Calculated properties

GeBiSb₃Te₇ (space group P3m1, No. 156), under biaxial strain of +0.75% in the (0001) plane / rev-vdW-DF2 (remark: doubtful: the gap is so narrow that the bands may be crossed or inverted) / calculated minimum vertical band gap: 0.144 eV
211 MAX phase Nb₂AlC / r2SCAN+rVV10 (remark: doubtful: it includes the strain energy of another functional's geometry) / E_form: -0.63 eV/atom
BaFeCoAs₂ (space group I4̄m2, No. 119), under biaxial strain of -1% in the (001) plane / PET-OMat-S (machine-learned potential) / V/N: 19.8 Å³/atom
PbSi₄C₄Sn (space group P3m1, No. 156) / PET-OMat-S (machine-learned potential) / softest optical mode frequency at q = 0 (negative if unstable): 19.10 cm-1
Cu2AlSe2 (space group I4/mmm), on the lattice of Cu2TlSe2 / GGA-PBE / calculated energy band gap: 0.00 eV
InH₂F (space group P4/mmm, No. 123) / PET-MAD-S 1.6 (machine-learned potential) / C44: 9.43 GPa / Voigt-Reuss-Hill Poisson ratio ν_VRH: 0.314 / longitudinal acoustic velocity (polycrystalline average): 5.178 km/s / transverse acoustic velocity v_T in polycrystalline form: 2.694 km/s / Θ_D (elastic): 363.8 K
SnGe6Pb (space group Pm), -1% biaxial strain in the (100) plane / MACE-MPA-0 (machine-learned potential) / ΔE vs. the undeformed cell: 1.792 meV/atom / average in-plane stress (tensile positive): -1.088 GPa
CoPtCu₂ (space group Cmmm, No. 65), same cell size and shape as CoNiCu₂ / GGA-PBE / DOS near E_F (about ±0.2 eV): 1.003 states/eV per atom / Fermi-surface average of v_F: 3.046 10⁵ m/s / DOS spin polarization near E_F: -60.55 % / max. atomic spin moment m_s: 1.592 μ_B / orientationally averaged unscreened plasma frequency: 6.200 eV / ρ × λ (directional average): 6.545 10⁻¹⁶ Ω m²